DFT (PBEsol) predicts that Pb2ZrTiO6 (space group P4mm, No. 99) has a structural energy difference relative to the I4mm form of -7.16 meV per atom.